crystal; space group; case; theory; remark; result
monoclinic zirconium dioxide; -; F interstitial, net spin 2 μB at charge +1 and 1 μB at charge 0, in a metastable form at charge 0; HSE; "the same atoms are lower as another defect; such energies were too low in their lab check"; vertical luminescence energy for conduction-band electron capture, initial defect charge +1 3.07 eV
IGZO; P2/m; Os-for-Ga substitution, with its cations ordered, net spin 1 μB at charge +2 and 0 μB at charge +1; HSE; "the spin is unsure; such energies were too low in their lab check"; "vertical luminescence energy for conduction-band electron capture, initial defect charge +2 0.12 eV; vertical defect-to-conduction-band transition energy, initial charge +1 1.96 eV; classical (Franck-Condon) emission energy for radiative hole capture at charge +1 1.06 eV; vertical valence-band-to-defect transition energy, initial charge +2 2.90 eV"
monoclinic HfO2; P21/c; Rh on Hf's site, net spin 1 μB at charge -2 and 0 μB at charge -3, in a metastable form at charge -2; DD-r2SCAN; "the host also self-traps holes; such values missed their lab check"; "classical (Franck-Condon) emission energy for radiative hole capture at charge -3 3.79 eV; vertical valence-band-to-defect transition energy, initial charge -2 5.73 eV"
quartz (silica); P3_221; native O interstitial, net spin 1 μB at charge -1 and 0 μB at charge -2, in a metastable form at charge -2; DD-r2SCAN; such values missed their lab check; "vertical luminescence energy for conduction-band electron capture, initial defect charge -1 1.78 eV; vertical defect-to-conduction-band transition energy, initial charge -2 6.45 eV; classical (Franck-Condon) emission energy for radiative hole capture at charge -2 4.13 eV; vertical valence-band-to-defect transition energy, initial charge -1 8.80 eV"
wurtzite aluminum nitride; P6_3mc; C-for-N substitution, net spin 0 μB at charge +5 and 1 μB at charge +4, in a metastable form at charge +4; HISS; "it has rearranged away from the named sites; an unsure charge correction; such values missed their lab check"; "vertical luminescence energy for conduction-band electron capture, initial defect charge +5 4.51 eV; vertical valence-band-to-defect transition energy, initial charge +5 2.11 eV"
4H-silicon carbide; -; Cl-for-C substitution, on the hexagonal site of C, net spin 0 μB at charge +1 and 1 μB at charge 0; HSE; "the spin is unsure; a lower electronic state was found; such energies were too low in their lab check"; "vertical luminescence energy for conduction-band electron capture, initial defect charge +1 0.07 eV; vertical defect-to-conduction-band transition energy, initial charge 0 1.33 eV; classical (Franck-Condon) emission energy for radiative hole capture at charge 0 1.81 eV; vertical valence-band-to-defect transition energy, initial charge +1 3.07 eV"
beta-silicon nitride; P6_3/m; Fe-for-Si substitution, net spin 5 μB at charge -1 and 4 μB at charge -2; r²SCAN; such energies were too low in their lab check; "vertical luminescence energy for conduction-band electron capture, initial defect charge -1 1.11 eV; vertical defect-to-conduction-band transition energy, initial charge -2 2.21 eV; classical (Franck-Condon) emission energy for radiative hole capture at charge -2 2.77 eV; vertical valence-band-to-defect transition energy, initial charge -1 3.88 eV"
diamond cubic silicon; -; vanadium interstitial, net spin 3 μB at charge +2 and 4 μB at charge +1; DD-r2SCAN; "this level is far from its measurements; such values missed their lab check"; "vertical luminescence energy for conduction-band electron capture, initial defect charge +2 0.73 eV; vertical defect-to-conduction-band transition energy, initial charge +1 0.76 eV; classical (Franck-Condon) emission energy for radiative hole capture at charge +1 0.39 eV; vertical valence-band-to-defect transition energy, initial charge +2 0.42 eV"
alpha-gallium nitride; -; P-for-N substitution, net spin 1 μB at charge +1 and 0 μB at charge 0; r²SCAN; "one charge would lose its carrier to a band; depends on the cell's size; such energies were too low in their lab check"; "vertical luminescence energy for conduction-band electron capture, initial defect charge +1 2.23 eV; vertical valence-band-to-defect transition energy, initial charge +1 0.14 eV"
diamond-cubic Ge; Fd-3m; Mn on Ge's site, net spin 4 μB at charge -1 and 5 μB at charge -2; HISS; such values missed their lab check; "vertical luminescence energy for conduction-band electron capture, initial defect charge -1 0.53 eV; vertical defect-to-conduction-band transition energy, initial charge -2 0.68 eV; classical (Franck-Condon) emission energy for radiative hole capture at charge -2 0.38 eV; vertical valence-band-to-defect transition energy, initial charge -1 0.53 eV"